Calculated properties

B3LYP-D4/C-PCM run on first transition state in the aqueous cleavage of the Si-Si bond of SiH(SiH3)2-SiH3 (a cluster model of silicon) by OH⁻, 3 further explicit waters, etchant at 1 mol/L, associative path; at this point: Si-O forms finished: silicon–silicon separation along the bond to the leaving group = 2.341 Å, magnitude of the imaginary wavenumber = 88 cm-1, Si-O distance (forming bond) = 2.168 Å, angle between the forming bond and the leaving-group bond = 84 °
B3LYP-D4/C-PCM run on second intermediate in the aqueous cleavage of the Si-Si bond of SiH2-SiH2 in the ring SiH2(SiH2)4 (a cluster model of amorphous silicon) by F⁻, 3 further explicit waters, etchant at 1 mol/L, associative path; at this point: with the bond broken and a new group on the center finished: silicon–silicon separation along the bond to the leaving group = 4.685 Å, length of the new Si-F bond = 1.672 Å, entering group–reaction centre–leaving group bond angle = 138 °
ωB97X-D3(BJ) run on transition state for the gas-phase addition reaction MoO2Cl2 + Si2H6 → MoO(SiH3O)(SiH3)Cl2, via the spin-singlet route finished: breaking Si–Si bond length = 2.63 Å, Mayer bond order (MBO) of the Si–Si bond being broken = 0.49, Mo-Si distance (forming bond) = 2.73 Å, Mayer bond order of the developing molybdenum–silicon bond = 0.55, Si-O distance (forming bond) = 2.05 Å, Mayer bond order of the developing silicon–oxygen bond = 0.46
B3LYP-D4/C-PCM run on third transition state in the aqueous cleavage of the Si-Si bond of Si(SiH3)2(OH)-SiH3 (a cluster model of silicon) by HF, 1 further explicit water, etchant at 1 mol/L, associative path; at this point: H transfer finished: silicon–silicon separation along the bond to the leaving group = 3.938 Å, magnitude of the imaginary wavenumber = 1082 cm-1
B3LYP-D4/C-PCM run on second transition state in the aqueous cleavage of the Si-Si bond of SiH2(OH)-Si(GeH3)3 (a cluster model of SiGe) by HF2⁻, 3 further explicit waters, etchant at 1 mol/L, associative path; at this point: Si-Si breaks finished: silicon–silicon separation along the bond to the leaving group = 3.146 Å, magnitude of the imaginary wavenumber = 42 cm-1
B3LYP-D4/C-PCM run on first transition state in the aqueous oxidation of the Si-Si bond of SiH2(OH)-SiH2BH3⁻ (a cluster model of boron-doped silicon) by HO2⁻, 3 further explicit waters, etchant at 1 mol/L, multistep oxidation; at this point: Si-O forms (remark: continuum solvation is poor at so high a charge) finished: silicon–silicon separation along the bond to the leaving group = 2.352 Å, magnitude of the imaginary wavenumber = 55 cm-1, Si-O distance (forming bond) = 2.252 Å, angle between the forming bond and the leaving-group bond = 85 °
B3LYP-D4/C-PCM run on third transition state in the aqueous cleavage of the Si-Si bond of Si(OH)3-SiH3 (a cluster model of silicon) by HO2⁻ (keeping its O-O bond), 3 further explicit waters, etchant at 1 mol/L, associative path; at this point: H transfer finished: silicon–silicon separation along the bond to the leaving group = 4.816 Å, magnitude of the imaginary wavenumber = 964 cm-1
B3LYP-D4/C-PCM run on the first intermediate in the aqueous cleavage of the Si-Si bond of SiH2(OH)-Si(OH)3 (a cluster model of silicon) by water, 3 further explicit waters, in pure water, associative path; at this point: adduct finished: silicon–silicon separation along the bond to the leaving group = 2.356 Å
B3LYP-D4/C-PCM run on first transition state in the aqueous cleavage of the Si-Si bond of Si(SiH3)(OH)2-SiH3 (a cluster model of silicon) by HF, 3 further explicit waters, etchant at 1 mol/L, associative path; at this point: Si-F forms and 2 H transfers finished: silicon–silicon separation along the bond to the leaving group = 2.343 Å, magnitude of the imaginary wavenumber = 202 cm-1, Si-F distance (forming bond) = 2.181 Å, angle between the forming bond and the leaving-group bond = 79 °
B3LYP-D4/C-PCM run on first transition state in the aqueous cleavage of the Si-Si bond of SiF3-SiH3 (a cluster model of silicon) by water, 3 further explicit waters, in pure water, associative path; at this point: Si-O forms and H transfer finished: silicon–silicon separation along the bond to the leaving group = 2.346 Å, magnitude of the imaginary wavenumber = 180 cm-1, Si-O distance (forming bond) = 2.301 Å, angle between the forming bond and the leaving-group bond = 177 °
B3LYP-D4/C-PCM run on second transition state in the aqueous cleavage of the Si-Si bond of Si(AsH2)(SiH3)(OH)-SiH3 (a cluster model of silicon with arsenic) by OH⁻, 3 further explicit waters, etchant at 1 mol/L, associative path; at this point: Si-Si breaks finished: silicon–silicon separation along the bond to the leaving group = 3.453 Å, magnitude of the imaginary wavenumber = 54 cm-1
B3LYP-D4/C-PCM run on first transition state in the aqueous oxidation of the Si-Si bond of Si(OSiH3)(SiH3)(OH)-SiH3 (a cluster model of silicon with oxygen) by peracetic acid, 3 further explicit waters, etchant at 1 mol/L, multistep oxidation; at this point: Si-O forms and 3 H transfers finished: silicon–silicon separation along the bond to the leaving group = 2.370 Å, magnitude of the imaginary wavenumber = 513 cm-1, Si-O distance (forming bond) = 1.928 Å, angle between the forming bond and the leaving-group bond = 82 °
B3LYP-D4/C-PCM run on third transition state in the aqueous cleavage of the Si-Si bond of SiH2(SiH3)-SiH3 (a cluster model of silicon) by NH2O⁻, 3 further explicit waters, etchant at 1 mol/L, associative path; at this point: H transfer finished: silicon–silicon separation along the bond to the leaving group = 4.447 Å, magnitude of the imaginary wavenumber = 1339 cm-1
B3LYP-D4/C-PCM run on second intermediate in the aqueous cleavage of the Si-Si bond of Si(OH)3-SiH3 (a cluster model of silicon) by F⁻, 4 further explicit waters, etchant at 1 mol/L, associative path; at this point: with the bond broken and a new group on the center finished: silicon–silicon separation along the bond to the leaving group = 4.326 Å, length of the new Si-F bond = 1.612 Å, entering group–reaction centre–leaving group bond angle = 145 °
B3LYP-D4/C-PCM run on the third transition state in the aqueous cleavage of the Si-Si bond of SiH2(OH)-SiH2SiH3 (a cluster model of silicon) by HF, 3 further explicit waters, etchant at 1 mol/L, associative path; at this point: H transfer finished: silicon–silicon separation along the bond to the leaving group = 4.104 Å, magnitude of the imaginary wavenumber = 701 cm-1
B3LYP-D4/C-PCM run on intermediate in the aqueous cleavage of the Si-Si bond of Si(OH)3-SiH3 (a cluster model of silicon) by HF, 1 further explicit water, etchant at 1 mol/L, associative path; at this point: adduct finished: silicon–silicon separation along the bond to the leaving group = 2.342 Å, length of the new Si-F bond = 1.698 Å, entering group–reaction centre–leaving group bond angle = 97 °
B3LYP-D4/C-PCM run on second intermediate in the aqueous cleavage of the Si-Si bond of Si(SiH3)2(OH)-SiH3 (a cluster model of silicon) by F⁻ with NH4⁺, 3 further explicit waters, etchant at 1 mol/L, its parts already together, associative path; at this point: with the bond broken and a new group on the center finished: silicon–silicon separation along the bond to the leaving group = 4.133 Å, length of the new Si-F bond = 1.657 Å, entering group–reaction centre–leaving group bond angle = 92 °
ωB97X-D3(BJ) run on gaseous Si2, name: disilicon finished: distance between the Si atoms = 2.219 Å
B3LYP-D4/C-PCM run on the second transition state in the aqueous cleavage of the Si-Si bond of Si(BH3⁻)(SiH3)(OH)-SiH3 (a cluster model of silicon with boron) by water, 3 further explicit waters, in pure water, direct path with no adduct; at this point: 2 H transfers finished: silicon–silicon separation along the bond to the leaving group = 4.355 Å, magnitude of the imaginary wavenumber = 670 cm-1
B3LYP-D4/C-PCM run on third transition state in the aqueous cleavage of the Si-Si bond of SiH(OH)2-SiH3 (a cluster model of silicon) by OH⁻, 3 further explicit waters, etchant at 1 mol/L, associative path; at this point: H transfer finished: silicon–silicon separation along the bond to the leaving group = 4.071 Å, magnitude of the imaginary wavenumber = 1099 cm-1
B3LYP-D4/C-PCM run on the first intermediate in the aqueous cleavage of the Si-Si bond of SiH2(OH)-SiH(SiH3)2 (a cluster model of silicon) by HF2⁻, 3 further explicit waters, etchant at 1 mol/L, associative path; at this point: adduct finished: silicon–silicon separation along the bond to the leaving group = 2.360 Å, length of the new Si-F bond = 1.778 Å, entering group–reaction centre–leaving group bond angle = 88 °
B3LYP-D4/C-PCM run on third intermediate in the aqueous cleavage of the Si-Si bond of Si(SiH3)(OH)2-SiH3 (a cluster model of silicon) by water (helped by ethylenediamine), 3 further explicit waters, etchant at 1 mol/L, associative path; at this point: with the bond broken and a new group on the center finished: silicon–silicon separation along the bond to the leaving group = 4.122 Å
B3LYP-D4/C-PCM run on first transition state in the aqueous oxidation of the Si-Si bond of SiH(SiH3)2-SiH3 (a cluster model of silicon) by H2O2 with NH3, 3 further explicit waters, etchant at 1 mol/L, its parts already together, multistep oxidation; at this point: Si-O forms finished: silicon–silicon separation along the bond to the leaving group = 2.346 Å, magnitude of the imaginary wavenumber = 78 cm-1
B3LYP-D4/C-PCM run on second transition state in the aqueous cleavage of the Si-Si bond of Si(SiH3)(SnH3)(OH)-SiH3 (a cluster model of SiGeSn) by water, 3 further explicit waters, in pure water, direct path with no adduct; at this point: 2 H transfers finished: silicon–silicon separation along the bond to the leaving group = 3.669 Å, magnitude of the imaginary wavenumber = 100 cm-1